1. ScInAl2N4 [P2/m], at 4 GPa: DD-r²SCANH computed band gap 3.22 eV
2. AgAuCdGeTe4 [I-4]: r²SCAN+D3(BJ) computed band gap 0.00 eV
3. Ti2CN [P6_3/mmc]: DFT-r2SCAN resistivity from phonons at 300 K (in the basal plane) 28.27 μΩ cm, resistivity from phonons at 300 K (along c) 31.74 μΩ cm, electron-phonon coupling constant λ 0.579, electrons' mean free path at 300 K 4.038 nm
4. CdZn3SeTeS2 [Pmm2]: DFT-HSE06 computed band gap 1.74 eV
5. PtCoSi [P4/nmm]: DFT-r2SCAN formation energy -0.47 eV/atom
6. Mg2ZnO3 [P4/nmm]: DFT-HSE06 (remark: doubtful: it includes the strain energy of another functional's geometry) formation energy -2.38 eV/atom
7. InAlSb2 [P3m1]: mTASK computed band gap 1.25 eV
8. rutile magnesium difluoride [P4_2/mnm], Pnnm starting model: DFT-PBEsol lowest optical phonon at the zone centre (negative if imaginary) 83.31 cm⁻¹, mean lattice thermal conductivity at 300 K 20.18 W/(m K), lattice thermal conductivity across the c axis at 300 K 16.76 W/(m K), lattice thermal conductivity along the c axis at 300 K 27.02 W/(m K), mean lattice thermal conductivity at 300 K with a single isotope of each element 20.46 W/(m K); vs experiment: thermal conductivity = 14.6 W/(m K) (polycrystal, Irtran 1), thermal conductivity = 21 W/(m K) (single crystal, in the basal plane), thermal conductivity = 30 W/(m K) (single crystal, along c)
9. NbTi2Mo3 [Amm2]: DFT-PBEsol (remark: without LO-TO splitting) highest zone-center phonon frequency 275 cm-1
10. alpha-cristobalite SiO2 [P41212], +3% uniaxial strain along [001]: DFT-r2SCAN energy relative to the unstrained cell 1.766 meV/atom, uniaxial stress, positive in tension 1.299 GPa
11. PbCrF6 [R-3]: optB86b-vdW net magnetic moment 0.25 μB/atom
12. MgHgS2 [Pmn2_1]: DFT (LDA) lowest optical phonon at the zone centre (negative if imaginary) 26.50 cm⁻¹, mean electronic relative permittivity 7.413, long-wavelength refractive index (mean over directions) 2.723
13. beta-silyl rubidium: DFT-PBEsol formation energy -0.16 eV/atom
14. RbTlIn2Cl4 [P2/m], (010) plane strained biaxially by +3.6%: DFT-HSE06 computed band gap 2.85 eV
15. VFe3O6 [R3]: DFT-PBEsol (remark: not the ground state; doubtful: two programs disagree under PBEsol) energy of mixing from Fe2O3 and V2O3 in the R-3c structure 38.31 meV/atom
16. YAg4Zn2 [I4/mmm]: DFT (LDA) formation energy -0.24 eV/atom